Crystal; Symmetry; System; Method; Remark; Result
LaCrGe3; P63/mmc; Sr substituting for La, 25% Sr; DFT (LDA); -; "DOS within ~0.4 eV of EF 0.438 states/eV per atom; degree of spin polarisation around EF -1.48 %; total spin magnetic moment of the cell 5.459 Bohr magnetons; highest spin moment of any atom 1.426 Bohr magnetons"
HgZn2SeTe2; P3m1; neutral Te-on-Hg antisite, 24-atom cell; DFT-PBEsol; doubtful: the moment doesn't fit the electron count, so bands are partly filled on this k-mesh; "total spin magnetic moment of the cell 1.889 Bohr magnetons; highest spin moment of any atom 0.360 Bohr magnetons"